Relaxed structures from a DFT study of these cases:
- tricarbonyl(trimethylenemethane)ruthenium adsorbed on a full inhibitor layer of aniline (bound by aniline → C6H6N* + ½ H2; 3.7 per nm²) on bare Cu(110)
- the reaction Ru(tmm)(CO)3 → Ru(tmm)(CO)2* + CO* (Ru(tmm)(CO)3 = tricarbonyl(trimethylenemethane)ruthenium) at a full inhibitor layer of aniline (bound by aniline → C6H6N* + ½ H2; 3.7 per nm²) on bare Cu(110)
- the reaction Ru(tmm)(CO)3 → Ru(CO)3* + tmm* (Ru(tmm)(CO)3 = tricarbonyl(trimethylenemethane)ruthenium) at a full inhibitor layer of aniline (bound by aniline → C6H6N* + ½ H2; 3.7 per nm²) on bare Cu(110)
- tricarbonyl(trimethylenemethane)ruthenium adsorbed on a full inhibitor layer of aniline (bound by aniline → C6H6N* + ½ H2; 3.7 per nm²), less one molecule per cell, on bare Cu(110)
- the reaction Ru(tmm)(CO)3 → Ru(tmm)(CO)2* + CO* (Ru(tmm)(CO)3 = tricarbonyl(trimethylenemethane)ruthenium) at a full inhibitor layer of aniline (bound by aniline → C6H6N* + ½ H2; 3.7 per nm²), less one molecule per cell, on bare Cu(110)

They can include metastable forms and reference structures, such as a clean host or a free molecule. Learned potentials proposed many of the starting structures, and made any amorphous part.

A slab (C31Cu72H30N4O3Ru), relaxed in r2SCAN+rVV10 with the first 24 atoms held:
141
Lattice="10.07 0 0 0 10.6809 0 0 0 27.5" pbc="T T F"
Cu 1.259 1.78 6
Cu 3.776 1.78 6
Cu 6.294 1.78 6
Cu 8.811 1.78 6
Cu 1.259 5.34 6
Cu 3.776 5.34 6
Cu 6.294 5.34 6
Cu 8.811 5.34 6
Cu 1.259 8.901 6
Cu 3.776 8.901 6
Cu 6.294 8.901 6
Cu 8.811 8.901 6
Cu 0 0 7.259
Cu 2.518 0 7.259
Cu 5.035 0 7.259
Cu 7.552 0 7.259
Cu 0 3.56 7.259
Cu 2.518 3.56 7.259
Cu 5.035 3.56 7.259
Cu 7.552 3.56 7.259
Cu 0 7.121 7.259
Cu 2.518 7.121 7.259
Cu 5.035 7.121 7.259
Cu 7.552 7.121 7.259
Cu 1.257 1.787 8.478
Cu 3.773 1.791 8.481
Cu 6.298 1.792 8.479
Cu 8.814 1.786 8.485
Cu 1.256 5.344 8.486
Cu 3.776 5.341 8.487
Cu 6.295 5.34 8.489
Cu 8.813 5.345 8.494
Cu 1.259 8.896 8.499
Cu 3.772 8.891 8.489
Cu 6.298 8.887 8.486
Cu 8.812 8.895 8.477
Cu 5.034 0.007 9.706
Cu 2.52 0.01 9.768
Cu 2.513 3.571 9.769
Cu 5.041 3.566 9.777
Cu 7.557 3.578 9.781
Cu 10.069 3.577 9.781
Cu 0.007 7.113 9.789
Cu 2.52 7.115 9.794
Cu 5.027 7.115 9.775
Cu 7.555 7.1 9.79
Cu 7.551 10.675 9.753
Cu 10.068 10.674 9.77
Cu 8.815 8.867 10.948
Cu 1.253 1.759 10.954
Cu 3.775 1.822 10.996
Cu 6.305 1.766 10.97
Cu 8.804 1.809 10.989
Cu 3.786 5.293 11.014
Cu 1.259 5.364 11.015
Cu 6.289 5.36 11.012
Cu 1.28 8.922 11.04
Cu 3.761 8.936 10.99
Cu 6.281 8.89 10.997
Cu 8.817 5.319 11.067
Cu 5.041 0.011 12.087
Cu 7.546 0.009 12.199
Cu 0.006 0.054 12.238
Cu 2.501 3.602 12.238
Cu 0.045 7.125 12.242
Cu 5 7.109 12.23
Cu 2.525 0.071 12.251
Cu 0.012 3.486 12.258
Cu 5.055 3.512 12.268
Cu 7.551 3.526 12.265
Cu 2.555 7.09 12.266
Cu 7.503 7.126 12.257
N 8.817 10.231 13.654
H 3.425 1.74 13.802
N 1.312 3.31 13.789
N 6.284 3.67 13.809
N 3.78 7.481 13.784
H 3.84 8.487 13.912
H 5.959 1.037 13.966
H 6.272 4.645 14.089
C 8.809 8.886 14.054
C 7.598 8.186 14.24
C 10.018 8.167 14.199
H 0.879 8.724 14.177
H 6.667 8.744 14.222
H 3.336 4.916 14.274
H 8.674 0.184 14.436
C 2.586 1.319 14.354
H 1.021 4.067 14.402
C 1.438 2.124 14.525
C 10.013 6.791 14.5
C 7.596 6.816 14.558
C 8.798 6.112 14.666
H 0.888 6.291 14.691
H 6.648 6.354 14.812
C 6.305 1.487 14.9
C 6.491 2.876 14.938
H 8.789 5.052 14.888
C 3.956 6.837 15.009
H 3.693 10.286 14.998
C 2.755 0.143 15.089
C 3.692 5.464 15.142
C 0.479 1.701 15.456
H 9.654 2.299 15.606
H 6.427 10.299 15.938
C 6.565 0.692 16.005
C 1.782 10.405 15.986
C 4.425 7.526 16.143
H 4.649 8.586 16.07
C 0.652 0.521 16.169
C 6.907 3.436 16.161
H 7.011 4.513 16.245
C 3.888 4.811 16.349
H 3.68 3.747 16.413
H 1.913 9.485 16.542
O 0.515 4.614 16.843
H 9.95 0.216 16.87
C 7.006 1.256 17.199
C 7.162 2.637 17.266
C 4.628 6.862 17.346
O 7.965 8.608 17.293
C 4.358 5.502 17.464
C 0.112 5.381 17.592
C 8.573 7.824 17.866
H 7.207 0.631 18.06
H 7.479 3.102 18.193
H 5.002 7.419 18.2
H 4.534 4.984 18.4
H 2.256 7.407 18.44
H 1.236 8.922 18.676
Ru 9.62 6.629 18.929
C 1.413 7.883 18.926
C 8.149 5.62 19.614
H 1.948 5.487 19.968
O 7.267 5.043 20.064
C 0.987 7.416 20.208
C 1.109 6.007 20.415
H 9.641 9.04 20.467
C 9.841 7.999 20.689
H 0.704 5.575 21.322
H 9.403 7.614 21.601

A slab (C31Cu72H30N4O3Ru), relaxed in r2SCAN+rVV10 with the first 24 atoms held:
141
Lattice="10.07 0 0 0 10.6809 0 0 0 27.5" pbc="T T F"
Cu 1.259 1.78 6
Cu 3.776 1.78 6
Cu 6.294 1.78 6
Cu 8.811 1.78 6
Cu 1.259 5.34 6
Cu 3.776 5.34 6
Cu 6.294 5.34 6
Cu 8.811 5.34 6
Cu 1.259 8.901 6
Cu 3.776 8.901 6
Cu 6.294 8.901 6
Cu 8.811 8.901 6
Cu 0 0 7.259
Cu 2.518 0 7.259
Cu 5.035 0 7.259
Cu 7.552 0 7.259
Cu 0 3.56 7.259
Cu 2.518 3.56 7.259
Cu 5.035 3.56 7.259
Cu 7.552 3.56 7.259
Cu 0 7.121 7.259
Cu 2.518 7.121 7.259
Cu 5.035 7.121 7.259
Cu 7.552 7.121 7.259
Cu 1.256 1.787 8.478
Cu 3.773 1.791 8.48
Cu 6.299 1.793 8.48
Cu 8.813 1.786 8.485
Cu 1.256 5.344 8.485
Cu 3.776 5.341 8.486
Cu 6.295 5.34 8.491
Cu 8.812 5.345 8.494
Cu 1.258 8.897 8.497
Cu 3.772 8.891 8.489
Cu 6.297 8.887 8.487
Cu 8.812 8.895 8.477
Cu 5.034 0.007 9.707
Cu 2.519 0.01 9.766
Cu 2.512 3.571 9.766
Cu 5.041 3.566 9.778
Cu 7.556 3.579 9.784
Cu 10.067 3.578 9.78
Cu 0.006 7.114 9.787
Cu 2.52 7.116 9.789
Cu 5.027 7.116 9.776
Cu 7.553 7.101 9.791
Cu 7.551 10.674 9.754
Cu 10.066 10.675 9.769
Cu 8.814 8.866 10.948
Cu 1.251 1.759 10.951
Cu 3.774 1.821 10.994
Cu 6.306 1.764 10.973
Cu 8.801 1.809 10.99
Cu 3.785 5.294 11.013
Cu 1.258 5.366 11.012
Cu 6.287 5.361 11.015
Cu 1.278 8.923 11.036
Cu 3.762 8.939 10.989
Cu 6.281 8.89 11
Cu 8.813 5.321 11.068
Cu 5.042 0.011 12.092
Cu 7.552 0.002 12.202
Cu 0.009 0.055 12.236
Cu 2.525 0.071 12.248
Cu 2.495 3.6 12.23
Cu 0.042 7.124 12.239
Cu 5.002 7.11 12.234
Cu 0.003 3.49 12.254
Cu 5.05 3.507 12.267
Cu 7.544 3.527 12.273
Cu 2.556 7.102 12.255
Cu 7.502 7.129 12.261
N 8.831 10.225 13.66
H 3.412 1.749 13.79
N 1.297 3.318 13.775
N 6.273 3.676 13.817
N 3.784 7.485 13.778
H 3.834 8.489 13.922
H 6.046 1.031 13.97
H 6.242 4.652 14.09
C 8.819 8.883 14.066
H 3.369 4.907 14.177
C 10.026 8.152 14.194
H 0.89 8.702 14.17
H 6.677 8.755 14.249
C 7.606 8.193 14.273
H 8.681 0.183 14.437
C 2.577 1.335 14.354
H 1.023 4.079 14.391
C 1.426 2.136 14.518
C 10.01 6.774 14.497
C 7.595 6.824 14.593
C 8.791 6.108 14.683
H 0.882 6.267 14.687
C 6.341 1.496 14.914
H 8.774 5.05 14.915
H 6.644 6.368 14.85
C 6.468 2.892 14.955
C 3.869 6.823 15.004
H 3.702 10.327 15.029
C 2.76 0.178 15.115
C 3.62 5.444 15.088
C 0.468 1.72 15.452
H 9.638 2.314 15.59
C 6.6 0.714 16.03
H 6.503 10.315 15.959
C 1.797 10.459 16.031
C 0.657 0.564 16.197
C 6.817 3.47 16.191
C 4.211 7.499 16.188
H 4.425 8.564 16.154
H 3.49 3.708 16.326
H 6.874 4.551 16.278
C 3.689 4.775 16.299
H 1.947 9.57 16.631
H 9.246 8.02 16.733
H 9.97 0.27 16.917
O 0.304 4.49 16.983
C 6.979 1.296 17.236
C 7.072 2.683 17.304
C 4.284 6.819 17.399
C 4.018 5.456 17.469
H 1.436 7.747 17.697
C 8.862 8.135 17.738
C 9.978 5.196 17.793
H 7.822 8.43 17.822
H 7.181 0.684 18.107
H 7.34 3.161 18.24
H 4.553 7.365 18.297
H 4.085 4.93 18.413
C 1.002 7.903 18.677
C 9.768 8.483 18.787
Ru 9.432 6.457 19.121
C 7.663 5.811 19.462
H 1.706 8.036 19.49
O 6.593 5.471 19.684
C 9.208 8.462 20.103
H 8.18 8.775 20.236
C 0.213 5.575 20.588
H 9.864 8.605 20.953
O 0.745 5.091 21.478

A slab (C24Cu72H24N4), relaxed in r2SCAN+rVV10 with the first 24 atoms held:
124
Lattice="10.07 0 0 0 10.6809 0 0 0 25" pbc="T T F"
Cu 1.259 1.78 6
Cu 3.776 1.78 6
Cu 6.294 1.78 6
Cu 8.811 1.78 6
Cu 1.259 5.34 6
Cu 3.776 5.34 6
Cu 6.294 5.34 6
Cu 8.811 5.34 6
Cu 1.259 8.901 6
Cu 3.776 8.901 6
Cu 6.294 8.901 6
Cu 8.811 8.901 6
Cu 0 0 7.259
Cu 2.518 0 7.259
Cu 5.035 0 7.259
Cu 7.552 0 7.259
Cu 0 3.56 7.259
Cu 2.518 3.56 7.259
Cu 5.035 3.56 7.259
Cu 7.552 3.56 7.259
Cu 0 7.121 7.259
Cu 2.518 7.121 7.259
Cu 5.035 7.121 7.259
Cu 7.552 7.121 7.259
Cu 1.253 1.792 8.481
Cu 3.778 1.791 8.48
Cu 6.297 1.789 8.476
Cu 8.81 1.785 8.486
Cu 1.257 5.34 8.492
Cu 3.776 5.341 8.487
Cu 6.297 5.345 8.488
Cu 8.812 5.348 8.496
Cu 1.255 8.888 8.49
Cu 3.778 8.891 8.488
Cu 6.295 8.892 8.495
Cu 8.811 8.894 8.482
Cu 2.516 0.006 9.71
Cu 5.036 0.008 9.748
Cu 2.513 3.566 9.776
Cu 5.042 3.572 9.767
Cu 7.558 3.583 9.776
Cu 10.065 3.579 9.786
Cu 0.002 7.105 9.795
Cu 2.525 7.116 9.778
Cu 5.03 7.115 9.788
Cu 7.548 7.112 9.796
Cu 0.001 10.673 9.764
Cu 7.555 10.672 9.763
Cu 6.309 1.76 10.947
Cu 1.248 1.762 10.972
Cu 3.78 1.816 10.992
Cu 8.819 1.806 10.99
Cu 3.773 5.291 11.018
Cu 1.263 5.36 11.016
Cu 6.291 5.37 11.023
Cu 1.272 8.898 11.009
Cu 3.787 8.939 10.985
Cu 6.276 8.914 11.028
Cu 8.811 8.868 10.956
Cu 8.811 5.331 11.073
Cu 2.526 0.02 12.102
Cu 0.008 0.022 12.228
Cu 7.545 0.036 12.229
Cu 5.041 0.06 12.203
Cu 7.557 3.506 12.24
Cu 5.054 3.558 12.232
Cu 2.544 7.102 12.232
Cu 0.006 3.519 12.274
Cu 2.508 3.506 12.263
Cu 0.044 7.132 12.266
Cu 4.992 7.117 12.256
Cu 7.506 7.134 12.264
N 8.796 10.235 13.666
N 6.273 3.379 13.765
N 1.277 3.682 13.802
N 3.748 7.49 13.773
H 1.551 1.04 13.932
H 4.387 1.52 13.895
H 3.682 8.494 13.922
H 1.291 4.659 14.074
H 4.14 4.903 14.137
C 8.801 8.893 14.085
H 6.662 8.715 14.22
H 0.873 8.763 14.224
H 6.489 4.208 14.31
C 7.598 8.168 14.253
C 10.016 8.201 14.272
H 8.782 0.201 14.452
C 5.259 1.289 14.509
C 6.289 2.247 14.593
C 7.617 6.802 14.596
C 10.031 6.841 14.626
C 8.834 6.135 14.776
H 6.674 6.305 14.804
C 1.337 1.501 14.899
H 0.916 6.386 14.866
C 1.179 2.893 14.95
H 8.852 5.085 15.04
C 3.712 6.821 14.998
C 3.954 5.441 15.063
C 5.251 0.177 15.347
H 4.415 10.168 15.294
C 7.298 2.042 15.545
H 8.111 2.758 15.622
C 1.218 0.719 16.036
H 1.339 10.323 15.959
C 0.914 3.466 16.206
C 3.447 7.496 16.201
H 3.232 8.561 16.181
H 4.147 3.699 16.286
H 0.822 4.544 16.291
C 3.958 4.768 16.274
C 6.264 10.659 16.275
C 7.282 0.926 16.372
H 6.252 9.792 16.923
H 8.081 0.798 17.094
C 0.946 1.298 17.272
C 0.8 2.68 17.344
C 3.454 6.817 17.413
C 3.717 5.452 17.464
H 0.86 0.686 18.161
H 0.601 3.157 18.297
H 3.255 7.366 18.327
H 3.721 4.926 18.41

A slab (C31Cu72H30N4O3Ru), relaxed in r2SCAN+rVV10 with the first 24 atoms held:
141
Lattice="10.07 0 0 0 10.6809 0 0 0 27.5" pbc="T T F"
Cu 1.259 1.78 6
Cu 3.776 1.78 6
Cu 6.294 1.78 6
Cu 8.811 1.78 6
Cu 1.259 5.34 6
Cu 3.776 5.34 6
Cu 6.294 5.34 6
Cu 8.811 5.34 6
Cu 1.259 8.901 6
Cu 3.776 8.901 6
Cu 6.294 8.901 6
Cu 8.811 8.901 6
Cu 0 0 7.259
Cu 2.518 0 7.259
Cu 5.035 0 7.259
Cu 7.552 0 7.259
Cu 0 3.56 7.259
Cu 2.518 3.56 7.259
Cu 5.035 3.56 7.259
Cu 7.552 3.56 7.259
Cu 0 7.121 7.259
Cu 2.518 7.121 7.259
Cu 5.035 7.121 7.259
Cu 7.552 7.121 7.259
Cu 1.257 1.796 8.479
Cu 3.78 1.788 8.476
Cu 6.297 1.784 8.482
Cu 8.807 1.789 8.485
Cu 1.256 5.34 8.486
Cu 3.777 5.339 8.486
Cu 6.297 5.339 8.484
Cu 8.808 5.342 8.498
Cu 1.253 8.887 8.482
Cu 3.781 8.895 8.48
Cu 6.296 8.9 8.498
Cu 8.808 8.896 8.483
Cu 0.001 0.002 9.741
Cu 2.517 0.012 9.706
Cu 5.038 0.016 9.782
Cu 7.553 0.002 9.791
Cu 2.515 3.569 9.778
Cu 5.035 3.567 9.759
Cu 7.55 3.576 9.798
Cu 10.067 3.583 9.778
Cu 2.523 7.111 9.76
Cu 5.034 7.114 9.783
Cu 7.55 7.107 9.788
Cu 10.066 7.097 9.798
Cu 1.246 1.774 10.964
Cu 3.777 1.818 11.002
Cu 6.289 1.77 10.977
Cu 8.813 1.82 10.989
Cu 3.765 5.298 11.014
Cu 1.267 5.361 11.019
Cu 6.295 5.359 10.998
Cu 1.274 8.904 10.982
Cu 3.794 8.946 10.952
Cu 6.292 8.921 11.026
Cu 8.811 8.878 10.953
Cu 8.807 5.31 11.079
Cu 2.52 0.028 12.096
Cu 0 0.02 12.166
Cu 5.024 3.562 12.22
Cu 2.573 7.137 12.198
Cu 5.032 7.089 12.25
Cu 7.537 7.125 12.236
Cu 5.023 0.067 12.293
Cu 7.545 0.108 12.293
Cu 7.532 3.418 12.326
Cu 2.491 3.503 12.277
Cu 10.061 3.517 12.269
Cu 0.076 7.14 12.262
N 3.813 7.692 13.672
H 3.8 8.71 13.654
N 8.833 10.257 13.678
N 1.248 3.665 13.805
N 6.187 3.863 13.753
H 6.48 4.832 13.822
H 1.594 1.025 13.956
C 8.886 8.906 14.035
H 1.26 4.638 14.09
C 5.44 10.617 14.073
C 0.039 8.231 14.238
C 7.696 8.154 14.164
H 6.75 8.665 14.156
H 0.961 8.802 14.229
H 9.188 0.19 14.409
H 4.12 2.312 14.367
C 7.728 6.791 14.501
H 3.856 5.178 14.552
C 0.067 6.863 14.562
C 8.95 6.134 14.67
H 6.793 6.314 14.774
H 1.022 6.418 14.819
C 1.281 1.479 14.9
C 1.077 2.864 14.937
H 8.98 5.076 14.899
C 3.447 7.252 14.943
C 5.834 3.414 15.044
C 4.703 2.614 15.235
O 5.719 10.39 15.17
C 3.482 5.894 15.279
H 3.018 9.23 15.663
C 2.995 8.17 15.903
C 1.112 0.698 16.035
H 1.269 10.307 15.978
H 7.409 4.471 16.066
C 0.692 3.425 16.168
C 6.531 3.848 16.179
H 0.541 4.496 16.239
H 8.949 9.931 16.385
C 4.287 2.262 16.511
C 3.055 5.478 16.53
H 3.398 1.655 16.633
H 3.119 4.43 16.782
C 2.529 7.74 17.136
C 5.901 7.845 17.182
C 8.503 9.378 17.2
C 0.761 1.272 17.251
H 7.916 1.328 17.273
C 0.551 2.644 17.304
O 5.845 6.7 17.282
H 8.829 8.351 17.321
Ru 6.282 9.676 17.378
C 6.086 3.531 17.452
C 2.552 6.387 17.457
C 4.967 2.73 17.629
H 2.167 8.467 17.854
H 0.646 0.657 18.134
C 7.529 0.732 18.091
C 4.628 10.177 18.132
H 0.27 3.115 18.239
H 6.624 3.919 18.31
C 8.056 10.116 18.333
H 2.209 6.046 18.426
H 4.618 2.476 18.623
O 3.678 10.444 18.727
H 7.084 1.278 18.913
C 7.252 9.333 19.243
H 7.526 8.299 19.419
H 6.785 9.836 20.082

A slab (C31Cu72H30N4O3Ru), relaxed in r2SCAN+rVV10 with the first 24 atoms held:
141
Lattice="10.07 0 0 0 10.6809 0 0 0 27.5" pbc="T T F"
Cu 1.259 1.78 6
Cu 3.776 1.78 6
Cu 6.294 1.78 6
Cu 8.811 1.78 6
Cu 1.259 5.34 6
Cu 3.776 5.34 6
Cu 6.294 5.34 6
Cu 8.811 5.34 6
Cu 1.259 8.901 6
Cu 3.776 8.901 6
Cu 6.294 8.901 6
Cu 8.811 8.901 6
Cu 0 0 7.259
Cu 2.518 0 7.259
Cu 5.035 0 7.259
Cu 7.552 0 7.259
Cu 0 3.56 7.259
Cu 2.518 3.56 7.259
Cu 5.035 3.56 7.259
Cu 7.552 3.56 7.259
Cu 0 7.121 7.259
Cu 2.518 7.121 7.259
Cu 5.035 7.121 7.259
Cu 7.552 7.121 7.259
Cu 1.254 1.796 8.486
Cu 3.778 1.796 8.469
Cu 6.297 1.793 8.477
Cu 8.81 1.788 8.494
Cu 1.254 5.339 8.487
Cu 3.776 5.334 8.492
Cu 6.296 5.341 8.492
Cu 8.812 5.347 8.495
Cu 1.257 8.891 8.491
Cu 3.777 8.891 8.476
Cu 6.294 8.891 8.484
Cu 8.811 8.896 8.479
Cu 2.515 0.015 9.713
Cu 5.036 0.017 9.741
Cu -0.001 -0.001 9.772
Cu 2.507 3.573 9.774
Cu 5.05 3.573 9.777
Cu 7.562 3.589 9.781
Cu 10.059 3.581 9.794
Cu 0.006 7.105 9.79
Cu 2.52 7.101 9.772
Cu 5.023 7.103 9.78
Cu 7.551 7.104 9.783
Cu 7.55 10.677 9.765
Cu 3.765 8.93 10.94
Cu 8.815 8.867 10.936
Cu 1.225 1.772 10.985
Cu 3.768 1.826 10.972
Cu 6.327 1.771 10.968
Cu 8.81 1.808 11.021
Cu 3.788 5.286 11.035
Cu 1.267 5.358 11.021
Cu 6.293 5.386 11.03
Cu 1.265 8.894 11.009
Cu 6.27 8.892 10.986
Cu 8.821 5.35 11.074
Cu 2.498 0.036 12.102
Cu 5.001 0.07 12.167
Cu 2.548 7.078 12.226
Cu 7.534 10.645 12.225
Cu 10.043 10.674 12.245
Cu 0.023 3.548 12.294
Cu 2.526 3.508 12.266
Cu 5.045 3.482 12.263
Cu 7.58 3.564 12.25
Cu 0.037 7.124 12.276
Cu 5.014 7.136 12.268
Cu 7.532 7.173 12.265
N 6.328 3.734 13.727
N 3.744 7.663 13.705
H 3.638 8.674 13.665
N 8.789 10.067 13.666
H 1.227 1.025 13.842
N 1.306 3.684 13.811
C 5.259 10.566 13.945
H 6.209 4.708 13.993
H 1.346 4.655 14.1
H 0.922 8.686 14.115
C 8.832 8.726 14.087
C 0.028 8.083 14.246
H 8.563 0.003 14.447
C 7.681 7.976 14.396
H 6.715 8.462 14.365
H 8.516 2.601 14.714
H 4.193 5.213 14.657
C 1.296 1.469 14.839
C 0.122 6.808 14.799
C 1.34 2.865 14.943
C 6.401 2.921 14.892
H 1.111 6.415 15.01
C 7.784 6.703 15.03
C 3.684 7.264 15.042
O 5.405 10.263 15.037
C 9.036 6.092 15.206
H 6.869 6.157 15.227
C 7.628 2.392 15.308
H 4.296 3.009 15.308
C 3.96 5.945 15.427
H 9.108 5.041 15.458
C 5.261 2.652 15.655
H 3.131 9.216 15.759
H 1.24 10.265 15.844
C 1.31 0.66 15.963
C 3.339 8.19 16.04
C 1.403 3.414 16.234
H 1.451 4.49 16.351
C 7.717 1.643 16.477
H 6.684 8.95 16.611
H 9.148 9.424 16.603
H 8.682 1.265 16.797
C 5.355 1.919 16.83
C 3.924 5.584 16.767
H 4.16 4.566 17.05
C 1.39 1.216 17.236
C 6.581 1.413 17.247
H 4.457 1.727 17.407
C 1.436 2.601 17.358
C 3.285 7.813 17.373
Ru 8.419 6.802 17.492
C 6.83 8.43 17.547
C 9.216 8.9 17.55
C 3.59 6.51 17.749
C 7.286 5.347 17.915
H 1.397 0.584 18.116
C 9.967 5.933 18.126
H 5.933 8.127 18.071
H 3.019 8.552 18.122
H 0.083 9.005 18.084
H 6.652 0.836 18.16
H 1.49 3.063 18.337
O 6.598 4.533 18.344
C 8.018 8.669 18.291
O 0.769 5.481 18.727
H 3.555 6.212 18.789
C 8.184 7.778 19.409
H 7.304 7.461 19.955
H 9.101 7.83 19.986

A slab (C24Cu72H24N4), relaxed in r2SCAN+rVV10 with the first 24 atoms held:
124
Lattice="10.07 0 0 0 10.6809 0 0 0 25" pbc="T T F"
Cu 1.259 1.78 6
Cu 3.776 1.78 6
Cu 6.294 1.78 6
Cu 8.811 1.78 6
Cu 1.259 5.34 6
Cu 3.776 5.34 6
Cu 6.294 5.34 6
Cu 8.811 5.34 6
Cu 1.259 8.901 6
Cu 3.776 8.901 6
Cu 6.294 8.901 6
Cu 8.811 8.901 6
Cu 0 0 7.259
Cu 2.518 0 7.259
Cu 5.035 0 7.259
Cu 7.552 0 7.259
Cu 0 3.56 7.259
Cu 2.518 3.56 7.259
Cu 5.035 3.56 7.259
Cu 7.552 3.56 7.259
Cu 0 7.121 7.259
Cu 2.518 7.121 7.259
Cu 5.035 7.121 7.259
Cu 7.552 7.121 7.259
Cu 1.253 1.792 8.482
Cu 3.779 1.791 8.48
Cu 6.297 1.79 8.477
Cu 8.81 1.786 8.488
Cu 1.257 5.34 8.491
Cu 3.776 5.341 8.487
Cu 6.297 5.345 8.489
Cu 8.812 5.348 8.496
Cu 1.255 8.888 8.49
Cu 3.779 8.891 8.489
Cu 6.295 8.893 8.494
Cu 8.811 8.895 8.482
Cu 2.515 0.007 9.71
Cu 5.036 0.008 9.748
Cu 2.513 3.565 9.775
Cu 5.042 3.573 9.768
Cu 7.558 3.583 9.778
Cu 10.065 3.578 9.787
Cu 0.002 7.107 9.793
Cu 2.525 7.116 9.78
Cu 5.03 7.114 9.786
Cu 7.548 7.112 9.794
Cu 0.001 10.673 9.766
Cu 7.554 10.673 9.764
Cu 1.247 1.762 10.975
Cu 3.781 1.816 10.993
Cu 6.31 1.76 10.95
Cu 8.819 1.805 10.994
Cu 3.775 5.293 11.015
Cu 1.263 5.363 11.014
Cu 6.292 5.375 11.023
Cu 1.27 8.897 11.013
Cu 3.784 8.936 10.984
Cu 6.276 8.91 11.024
Cu 8.809 8.868 10.955
Cu 8.811 5.332 11.072
Cu 2.524 0.018 12.102
Cu 0.003 0.019 12.233
Cu 7.541 0.027 12.229
Cu 5.039 0.051 12.2
Cu 7.562 3.514 12.242
Cu 5.06 3.563 12.233
Cu 2.542 7.1 12.24
Cu 0.009 3.525 12.274
Cu 2.513 3.511 12.256
Cu 0.039 7.129 12.263
Cu 4.991 7.122 12.256
Cu 7.506 7.137 12.267
N 8.794 10.228 13.67
N 6.283 3.381 13.766
N 1.286 3.679 13.798
N 3.744 7.485 13.781
H 1.605 1.041 13.912
H 4.403 1.523 13.878
H 3.684 8.488 13.937
H 1.289 4.655 14.072
H 4.069 4.886 14.102
C 8.798 8.886 14.089
H 6.659 8.699 14.234
H 0.871 8.763 14.209
H 6.484 4.213 14.313
C 7.598 8.158 14.269
C 10.017 8.197 14.267
H 8.745 0.194 14.455
C 5.268 1.292 14.502
C 6.296 2.25 14.595
C 7.624 6.798 14.632
C 10.037 6.84 14.633
C 8.843 6.135 14.806
H 6.683 6.3 14.85
C 1.405 1.496 14.885
C 1.224 2.884 14.944
H 0.927 6.39 14.865
C 3.97 5.422 15.042
C 3.773 6.809 15.003
H 8.866 5.088 15.085
C 5.255 0.177 15.338
H 4.423 10.166 15.273
C 7.297 2.044 15.554
H 8.109 2.761 15.639
H 1.461 10.315 15.937
C 1.325 0.708 16.022
C 0.977 3.449 16.208
H 4.202 3.666 16.239
C 4.049 4.74 16.247
C 3.618 7.482 16.226
H 3.437 8.553 16.231
H 0.87 4.526 16.297
C 6.26 10.66 16.274
C 7.274 0.929 16.383
H 6.244 9.79 16.92
H 8.066 0.801 17.113
C 1.07 1.279 17.265
C 0.902 2.658 17.344
C 3.698 6.794 17.43
C 3.923 5.422 17.454
H 1.015 0.662 18.154
H 0.717 3.129 18.303
H 3.987 4.89 18.395
H 3.583 7.342 18.36
